Computed values

one-shot HSE06 on r²SCAN+rVV10 orbitals and geometries predicts that a free-standing (100) slab of antipolar orthorhombic (Pbca) HfO2 with 2 cation layers (indexing cell: 10.0 × 5.2 × 5.0 Å, adsorbates: none) (remark: this method missed its lab check; the k-mesh can miss a band edge) has a bulk-referenced ionization potential (average of the two surfaces) of 8.30 eV.

r²SCAN+rVV10 predicts that a free-standing ZrO2 slab (parent phase: cubic Fm-3m, orientation: (110), cation layers: 7) (pristine surface, fixed symmetry) (remark: not checked against measurements; keeps its phase only while its symmetry is held; the k-mesh can miss a band edge) has an ionisation potential averaged over the two faces of 5.12 eV, an average electron affinity (EA) of the top and bottom surfaces of 1.75 eV and a computed energy gap (counting any surface states) of 3.37 eV.

one-shot HSE06 on r²SCAN+rVV10 orbitals and geometries gives an isolated slab with 12 metal-atom layers built from bulk P21/c Hf0.5Zr0.5O2 in the (100) orientation (Hf and Zr ordered on alternating planes, unpassivated) (remark: this method missed its lab check; the k-mesh can miss a band edge) a bulk-referenced ionization potential (average of the two surfaces) of 8.54 eV.